Q: What does harmonic transition-state theory on rev-vdW-DF2 give for the reaction Ru(C2H5)Cp(CO)2* → Ru(C2H5)(CO)2* + (Cp)* on Ru(0001) (remark: this method missed its lab check on barriers; DFT didn't follow the whole path)?
A: The 200 °C forward rate constant, log10(k/s⁻¹) is 8.0, the 300 °C forward rate constant, log10(k/s⁻¹) is 8.9, the 400 °C forward rate constant, log10(k/s⁻¹) is 9.6, the log10 of the reverse reaction rate per site in s⁻¹ at unit coverages and 300 °C is -4.5 and the log10 γ at 300 °C, γ = reaction probability per gas-surface collision is 0.0.

Q: What does harmonic transition-state theory on RPBE//rev-vdW-DF2 give for MoO₂Cl₂* dissociation to MoOCl₂* + O* on O/Mo(110) with an initial coverage of 10.7 O atoms/nm² (1.12 nm² of surface per periodic cell) (remark: the layer rearranges into a higher form than its reference, and a lower one may exist; an adsorbed state may be short-lived; it may split as it lands; the layer has a lower arrangement that the search missed; the barrier may be far too high, as the path may not begin at the reactant's lowest pose; may be too fast, as any rise to the separated fragments isn't counted)?
A: The 200 °C forward rate constant, log10(k/s⁻¹) is 7.3, the 300 °C forward rate constant, log10(k/s⁻¹) is 8.3 and the 400 °C forward rate constant, log10(k/s⁻¹) is 8.9.